First-principles data

## FeRu4Co4Ni (P4/m)
PBEsol+SOC results
remark: doubtful: the cell and its end members may not have kept one structure
Fe<sub>5</sub>Co<sub>4</sub>Ni–Ru<sub>5</sub>Co<sub>4</sub>Ni mixing energy (P4/m endmembers as reference): 88.85 meV/atom